DFT results

Within r²SCAN+rVV10, a 4-atom Pt cluster on Ta(110) (lowest flat-lying form) is found to have a min. d(Pt–Pt), intracluster of 2.80 Å, a minimum distance to surface Ta atoms of 2.54 Å, a total Bader charge of the cluster of -3.70 e, a Hirshfeld-partitioned net spin moment on the supported cluster of 0.0 μB and a cluster/support interaction energy with the isolated cluster kept at its adsorbed geometry (positive for attraction) of 24.27 eV.

Within r²SCAN+rVV10, wurtzite AlN with Be on 16.7% of the cation sites and Zr on 16.7% of the cation sites (stress-free, one quasi-random Al32Be8Zr8N48 cell, single domain) (remark: not checked against measurements) is found to have a piezoelectric modulus e33 of 2.34 C m⁻², a piezoelectric modulus e31 of -0.42 C m⁻², a piezoelectric modulus e15 of -0.15 C m⁻² and an e31,eff of a substrate-clamped thin film of -1.54 C m⁻².

the reaction CCHCHCHCC* → CCHCHCHC* + C* on Al/Sc-terminated Al3Sc(111) was studied in optB88-vdW//rev-vdW-DF2 (remark: not checked against measurements; an adsorbed atom has sunk below the surface), where its ΔE_rxn (species adsorbed separately) equals -0.59 eV.

A C atom (bonded to H, O and 2 C) of intact adsorbed AlMe2(OiPr) on bare Si(100), with buckled dimers (p(2×2)) (coverage 0.85 per nm²) was studied in HSE06 ΔSCF on r²SCAN+rVV10 geometries (remark: its lab check passed, but had no case like this; at best metastable, as a reacted form is lower; less sure, as electrons probably drifted into a level that the hole pulls down), where its C 1s XPS binding energy referred to the vacuum level of the surface before adsorption and calibrated to a single measured peak equals 291.88 eV.

the reaction Ru(acac)3* → Ru(acac)2* + acac* on Al-terminated RuAl(100) (acac: acetylacetonate) was studied in optB88-vdW//rev-vdW-DF2 (remark: the same calculation in rev-vdW-DF2 missed its lab check; the path may rise further; only an estimate, as no saddle converged), where its reaction barrier measured from the adsorbed reactant equals 0.52 eV and its energy of the activated complex relative to the reactant in the gas phase equals -3.33 eV.

Within DFT (r2SCAN), the intrinsic-type stacking fault on the (111) plane of C (Fd3̄m) (free-hole density of 10×10²⁰ /cm³) (remark: not checked against measurements) is found to have a fault energy per unit area of 287 mJ/m².

Cl in the Mo Σ17 (530)[001] symmetric tilt GB (bcc) (most stable site, solute coverage of 1 atom per 0.87 nm²) was studied in DFT (r2SCAN), where its smallest Cl-Mo spacing around the Cl solute equals 2.40 Å, its atoms-in-molecules (AIM) charge of the Cl solute atom equals -0.84 e and its Voronoi atomic volume of segregated Cl equals 16.4 Å³.

Within r²SCAN ΔSCF, the H–Al complex (Hᵢ–Al_In) in c-In₂O₃ (charge +1, on the In site with 6 O at 2.18 Å, atom: Al with 6 O at 1.90 to 2.05 Å, part of the defect) (remark: such values missed their lab check, which had only other elements) is found to have an Al 2p XPS chemical shift vs. Al on the In site (q = 0) of 0.44 eV, an initial-state contribution to the Al 2p core-level shift relative to substitutional Al on the In site in charge state 0 of 0.42 eV and a final-state contribution to the Al 2p core-level shift relative to Al on the In site in charge state 0 of 0.02 eV.

Within ωB97M-V/SMD//B3LYP-D4, the aqueous cleavage of the Si-O bond of SiF3-OSi(CH3)3 (a cluster model of a silylated oxide or low-k film) by F⁻ (extra explicit waters: 3, etchant: 1 M, mechanism: associative) (remark: this method missed its lab check) is found to have a contribution of the gas-phase electronic energy to Δ‡G at T = 25 °C of 107.2 kJ mol⁻¹, a contribution of implicit solvation to the free energy of activation at 25 °C of -62.6 kJ mol⁻¹, a contribution of the zero-point energy change to the free energy of activation at 25 °C of -8.0 kJ mol⁻¹, a ΔH_therm contribution to ΔG‡(25 °C) of -8.8 kJ mol⁻¹ and a −TΔS contribution to ΔG‡ at 25 °C of 19.6 kJ mol⁻¹.

An O atom (neighbours Zn at 1.92 Å (which has 4 O), Zn at 2.02 Å (4 O), In at 2.13 Å (6 O), Zn at 2.45 Å (5 O); 2.28 Å from the defect) at an O vacancy (charge 0; the missing O was bonded to 1 In and 3 Zn; nearest metals In at 1.5 Å, Zn at 1.7 Å, Zn at 2.4 Å, Zn at 2.4 Å and In at 3.4 Å) in amorphous oxide of In and Zn in the atomic ratio 1:1 (broadened by 1 eV, energy scale aligned to the experimental peak of ZnO) was studied in r²SCAN with half a core hole (remark: not checked against measurements; a learned potential made the glass), where its O K-edge σ_abs at peak 1 of 3 equals 1.22 Mb, its σ_abs at O K-edge peak 2 of 3 equals 0.90 Mb and its O K-edge absorption cross section at the 3rd of 3 peaks equals 0.45 Mb.

Within r²SCAN-D4//ωB97X-D3(BJ), electron-impact cracking of TiH₂F₂ gas to TiHF₂⁺ + H + 2e⁻ (remark: not checked against measurements) is found to have a thermodynamic threshold energy at 0 K of 11.25 eV.

A Ga-for-In substitution (GaIn) in InP (neutral, defect concentration 1 × 10²⁰ cm⁻³) was studied in HSE06 (partly with r²SCAN force constants) + T-matrix and Boltzmann transport (remark: the same calculation in r2SCAN missed its lab check), where its mean phonon-defect scattering rate τ⁻¹ at 0.5 THz from the force-constant perturbation V_K alone equals 0.0040 ns⁻¹, its mean phonon-defect scattering rate τ⁻¹ at 1 THz from the force-constant perturbation V_K alone equals 0.094 ns⁻¹, its mean phonon-defect scattering rate τ⁻¹ at 1.5 THz from the force-constant perturbation V_K alone equals 1.1 ns⁻¹, its mean phonon-defect scattering rate τ⁻¹ at 2 THz from the force-constant perturbation V_K alone equals 9.0 ns⁻¹ and its mean phonon-defect scattering rate τ⁻¹ at 3 THz from the force-constant perturbation V_K alone equals 14 ns⁻¹.

gaseous Ni(PMe3)⁺ (cation of: (trimethylphosphine)nickel) was studied in ωB97M-V//ωB97X-D3(BJ), where its spin multiplicity of the ground state equals 2.

Within a collision-limit estimate on CCSD(T)//PBE0-D3(BJ) with Lindemann falloff, the gas-phase reaction CH3C(O)CHCO → CH3C(CH)O + CO (remark: not checked against measurements; a ground state's spin is unsure; the products need a change of spin) is found to have a log₁₀ k_ub (s⁻¹), upper bound at T = 300 °C and p(N₂) = 100 Pa of -9.5.

Within HSE06 ΔSCF on r²SCAN+rVV10 geometries, a Cl atom (in Cl3Hf; bonded to Hf) of the adsorbed product of the step HfCl4 → HfCl3* + Cl* on clean m-HfO₂(1̄11) (adsorbed at a surface density of 0.76 × 10¹⁴ per cm²) (remark: not checked against measurements; the product may have lower forms) is found to have a Cl 2p3/2 binding energy shift relative to Cl bonded to Hf in gas-phase HfCl₄ of -1.76 eV.

An Y-for-Ga substitution (YGa) in β-Ga₂O₃ (C2/m) (neutral defects on octahedrally coordinated Ga sites at 1×10²⁰ cm⁻³, lattice constants a > c > b) was studied in r²SCAN + T-matrix and Boltzmann transport (remark: this method missed its lab check), where its κ_L along a at 300 K equals 11.8 W/(m K), its phonon thermal conductivity in the b direction at 300 K equals 19.1 W/(m K) and its lattice thermal conductivity κ_L along c* at 300 K equals 14.8 W/(m K).

Within r²SCAN on HSE06 geometries, an Ir-for-Si substitution (IrSi) in α-quartz O₂Si (P3₂21) (charge -3, spin 1, about C1 symmetry, nucleus: O with 1 Si at 1.56 Å and 1 Ir at 2.00 Å, 2.0 Å from the atom with the most spin) (remark: the ground state is unsure) is found to have a nuclear quadrupole coupling constant of ¹⁷O of -5.04 MHz and a local spin population from Voronoi analysis of 0.077 electrons.

Within r²SCAN+rVV10, a free-standing rock-salt (Fm-3m) MgO(100) slab with 8 cation layers (2×2 in-plane cell, uptake of 1 NH₃ per face per 35 Å²) (remark: not checked against measurements) is found to have a surface stress σ_s parallel to the 5.92 Å side of the cell (+ tensile, − compressive) of 3.05 N/m, a tension-positive surface stress at right angles to the cell's 5.92 Å side of 3.05 N/m and an absolute shear surface stress along the 5.92 Å lattice vector of 0.03 N/m.

Within DFT (r2SCAN), P on the Ni site at the (011) twin boundary in MnP-type NiSi (one impurity atom per 0.66 nm²) (remark: not checked against measurements) is found to have an energy of the solute at its most stable segregation site minus that on a substitutional site in bulk NiSi of -0.43 eV.

the gas-phase reaction RuO4 + SiH3OH → RuO3(OSiH3)(OH) (second reactant: a molecular model of a lone silanol, in its smallest model; surface modeled: silica) was studied in transition-state theory with Eckart tunneling on PBE0-D3(BJ)//ωB97X-D3(BJ) (remark: not checked against measurements), where its base-10 logarithm of the limiting high-pressure rate constant k_∞ in cm³ molecule⁻¹ s⁻¹ at 100 °C equals -29.5, its base-10 logarithm of the limiting high-pressure rate constant k_∞ in cm³ molecule⁻¹ s⁻¹ at 200 °C equals -26.2, its base-10 logarithm of the limiting high-pressure rate constant k_∞ in cm³ molecule⁻¹ s⁻¹ at 300 °C equals -24.1 and its base-10 logarithm of the limiting high-pressure rate constant k_∞ in cm³ molecule⁻¹ s⁻¹ at 400 °C equals -22.5.

Within r²SCAN+rVV10//rev-vdW-DF2, AlH(CH₃)₂ adsorbed on the Al-terminated Al₃Ta(110) surface (remark: the same calculation in rev-vdW-DF2 missed its lab check) is found to have an adsorption energy ΔE_ads (exothermic negative) of -1.96 eV and a ΔE_f (vs. Al(s), CH₄(g), H₂(g)) of 0.00 eV.

Within PBEsol on HSE06 geometries, an interstitial Ti atom (Tiᵢ) in GaN (charge +3, spin 1/2, about Cs symmetry, nucleus: Ga with 4 N at 1.84 to 2.04 Å and 1 Ti at 2.51 Å, 2.51 Å from the atom with the most spin, mean of 2 alike) (remark: the isotropic part lacks core polarization) is found to have an isotropic hf interaction constant a of ⁶⁹Ga of -4.37 MHz and an axial hyperfine coupling constant b of ⁶⁹Ga (with A∥ = a + 2b) of 1.58 MHz.

An In atom (bonded to 5 O; to 6 O without the defect; 2.49 Å from the defect) at an O vacancy (charge 0; the missing O was bonded to 4 In; nearest metals In at 1.7 Å, In at 2.1 Å, In at 2.5 Å, In at 2.6 Å and Ga at 3.8 Å) in amorphous In-Ga oxide (In:Ga = 1:1) was studied in DFT (r2SCAN) (remark: such values missed their lab check, which had only other elements; a learned potential made the glass; includes a lasting rearrangement of the glass), where its ¹¹⁵In C_Q equals 211 MHz and its asymmetry parameter η of the electric field gradient tensor equals 0.78.

The band of the Zn-O stretch of OH2 bonded to Zn (mixed with the skeletal bend at Zn bonded to four O; 4 modes per cell) on hydroxylated wurtzite ZnO(101̄0) surface with 3.0 terminal OH, 3.0 bridging OH and 3.0 adsorbed H₂O per nm² (cell area 1.3 nm²) was studied in r²SCAN+rVV10 (remark: such values missed their lab check in r2SCAN+rVV10), where its intensity-weighted centroid of the harmonic frequencies equals 390 cm⁻¹ and its harmonic frequency ω of the deuterated analog (D for H) equals 381 cm⁻¹.